{"compound": "second transition state in the aqueous cleavage of the Si-C bond of SiF3-CH2NH2 (a cluster model of a low-k film, as made or after a plasma) by acid hydrolysis with H3O⁺", "system": "3 further explicit waters, etchant at 1 mol/L, associative path; at this point: Si-C breaks and H transfer", "method": "ωB97M-V/SMD//B3LYP-D4", "Wiberg bond index of the Si–C bond to the leaving group": 0.28, "IAO charge on the central Si atom [e]": 1.98, "IAO partial charge of the leaving carbon atom [e]": -0.58}
{"compound": "first transition state in the aqueous cleavage of the Si-C bond of SiF3-CH2SiH3 (a cluster model of SiC or SiCO) by water (helped by ethylenediamine)", "system": "3 further explicit waters, etchant at 1 mol/L, associative path; at this point: Si-O forms and H transfer", "method": "ωB97M-V/SMD//B3LYP-D4", "Wiberg bond index of the Si–C bond to the leaving group": 0.83, "IAO charge on the central Si atom [e]": 2.00, "IAO partial charge of the leaving carbon atom [e]": -1.15, "Si-O WBO (bond being formed)": 0.07}
{"compound": "third transition state in the aqueous cleavage of the Si-C bond of SiF3-CH2Cl (a cluster model of a low-k film, as made or after a plasma) by water", "system": "3 further explicit waters, in pure water, associative path; at this point: Si-C breaks and H transfer", "method": "ωB97M-V/SMD//B3LYP-D4", "Wiberg bond index of the Si–C bond to the leaving group": 0.30, "IAO charge on the central Si atom [e]": 2.00, "IAO partial charge of the leaving carbon atom [e]": -0.71}
{"compound": "first transition state in the aqueous cleavage of the Si-C bond of SiF3-C6H5 (a cluster model of a low-k film, as made or after a plasma) by water", "system": "3 further explicit waters, in pure water, associative path; at this point: Si-O forms", "method": "ωB97M-V/SMD//B3LYP-D4", "Wiberg bond index of the Si–C bond to the leaving group": 0.77, "IAO charge on the central Si atom [e]": 1.96, "IAO partial charge of the leaving carbon atom [e]": -0.46, "Si-O WBO (bond being formed)": 0.23}